Computed values

HSE12 predicts that InCuNiPd [I-4m2, no. 119] has a mean atomic volume of 14.2 A^3/atom.